First-principles data

Calculations on Ca4Tl4S4BrCl3 (R3m) with PET-OMat-S (machine-learned potential) (remark: doubtful: it includes the strain energy of another functional's geometry) yield a ΔH$_{mix}$ relative to CaTlSCl (R3m) and CaTlSBr (R3m) of 0.126 meV/atom.